Computed values

At the DFT-LDA level, an As_Te center in CdCu₂S₂SiTe₂ [C2] (1 in every 8 substituted) (remark: doubtful: it includes the strain energy of another functional's geometry) shows a substitution energy of 0.62 eV. At the HSE06 hybrid DFT level, a Sn_Ga center (site 2 of 2) in AlAs₅B₂Ga₂ [R3m] (1 in every 6 substituted) shows a substitution energy of 2.09 eV. According to PBEsol+D3(BJ), a Pb_Li center (site 1 of 2) in sodium lithium indium fluoride NaLi₂InF₆ [R3] (1 in every 8 substituted) (remark: doubtful: it includes the strain energy of another functional's geometry) has a substitution energy of 4.67 eV. According to vdW-DF2, a Rh_Cu center in Cu₂Al₃ intermetallic [P3̄m1] (1 in every 18 substituted) (remark: doubtful: it includes the strain energy of another functional's geometry) has a substitution energy of -2.49 eV. According to BLYP, Sb substituting for P in PNO [I212121] (1 in 12) (remark: doubtful: it includes the strain energy of another functional's geometry) has a substitution energy of 3.81 eV. At the AM05 level, a Ti_Hf center in CaHfIr intermetallic [P4/nmm] (1 in every 8 substituted) (remark: doubtful: it includes the strain energy of another functional's geometry) shows a substitution energy of 0.25 eV. At the HSE06 hybrid DFT level, a Cr_In center in GaInO₃ II (1 in every 6 substituted) (remark: doubtful: it includes the strain energy of another functional's geometry) shows a substitution energy of -1.49 eV. At the r2SCAN meta-GGA level, a Fe_Mo center (site 1 of 3) in Mo₃S₆Te₂W [P3m1] (1 in every 9 substituted) (remark: doubtful: it includes the strain energy of another functional's geometry) shows a substitution energy of 3.38 eV.